AM05 run on V₃Mn₃Sn₂ (Pm, monoclinic), at 7.5 GPa finished: D(E) averaged from about 0.2 eV below to about 0.2 eV above E_F = 0.878 states/eV per atom, spin polarisation near the Fermi level = 3.75 %, largest local magnetic moment (spin contribution) = 1.378 μ_B
PBEsol run on MnFeNi₆ (P4/mmm, tetragonal) finished: D(E) averaged from about 0.2 eV below to about 0.2 eV above E_F = 0.733 states/eV per atom, spin polarisation near the Fermi level = -39.82 %, largest local magnetic moment (spin contribution) = 3.261 μ_B
WC run on Fe₂CoPd (R3m, rhombohedral) finished: D(E) averaged from about 0.2 eV below to about 0.2 eV above E_F = 0.911 states/eV per atom, Fermi velocity averaged over the Fermi surface = 2.825 10⁵ m/s, spin polarisation near the Fermi level = -63.73 %, largest local magnetic moment (spin contribution) = 2.829 μ_B
LDA run on Co₂MoVSb₄ (P-6m2, hexagonal) finished: D(E) averaged from about 0.2 eV below to about 0.2 eV above E_F = 0.677 states/eV per atom
PBE run on PbFe₂SnO₆ (P4/mmm, tetragonal) (remark: doubtful) finished: D(E) averaged from about 0.2 eV below to about 0.2 eV above E_F = 0.360 states/eV per atom
PBE run on FeNi3Si2 (P-3m1), at 3 GPa finished: D(E) averaged from about 0.2 eV below to about 0.2 eV above E_F = 0.564 states/eV per atom, spin polarisation near the Fermi level = -7.15 %, largest local magnetic moment (spin contribution) = 0.932 μ_B
LDA run on CoRu₃GeSi₃ (Pm, monoclinic), on the lattice of CoPt3GeSi3 finished: D(E) averaged from about 0.2 eV below to about 0.2 eV above E_F = 0.900 states/eV per atom
PBEsol run on MnFeCo (P3m1) finished: D(E) averaged from about 0.2 eV below to about 0.2 eV above E_F = 1.366 states/eV per atom, Fermi velocity averaged over the Fermi surface = 2.912 10⁵ m/s, spin polarisation near the Fermi level = -1.93 %, largest local magnetic moment (spin contribution) = 0.649 μ_B